With r2SCAN+U, we obtain for CaMnO3 [Pnma] (at 600 K) a cubic-to-harmonic force ratio in percent at classical thermal displacements of 20, a percentage of the inverse lifetime of heat-carrying phonons due to four-phonon collisions of 12 and a coherences' conductivity κC as a percentage of total lattice thermal conductivity of 21. Calculations on free holes in ordered MgSe0.2S0.8 [I4/mmm, tetragonal] with r2SCAN with spin–orbit coupling yield a thermoelectric power (TEP) at room temperature with doping of 1e+18 per cubic centimetre of 588 uV/K, a thermoelectric power (TEP) at room temperature with doping of 1e+19 per cubic centimetre of 392 uV/K, a thermoelectric power (TEP) at room temperature with doping of 1e+20 per cubic centimetre of 210 uV/K and a thermoelectric power (TEP) at room temperature with doping of 1e+21 per cubic centimetre of 79 uV/K.